Calculated properties

[PBEsol] Ge3Si2C (space group I-4m2), -0.5% biaxial strain in the (001) plane: electronic density of states near the Fermi level (within about 0.2 eV) = 0.056 states/eV per atom, strain energy per atom = 0.534 meV/atom, average of the two in-plane principal stresses (tension taken as positive) = -0.914 GPa